Simulation summary

amorphous indium gallium zinc oxide with an atomic ratio of In:Ga:Zn = 2:2:1, O atom (bonded to 1 In and 2 Ga at 1.81 to 2.13 Å), sample 6, generated by quenching, no defect introduced by LAK on r²SCAN geometries (remark: such values missed their lab check; a learned potential made the glass) => quadrupole coupling C_Q of ¹⁷O 4.99 MHz
Al–Pd pair (neutral atoms, isolated), lowest-energy state found, classical scattering from the repulsive branch, as a function of c.m. collision energy by scalar-relativistic PBE0 (remark: not checked against measurements) => momentum-transfer cross section (at 100 eV) 3.59 Å², momentum-transfer cross section (at 300 eV) 2.21 Å², momentum-transfer cross section (at 1000 eV) 1.10 Å², momentum-transfer cross section (at 3000 eV) 0.528 Å²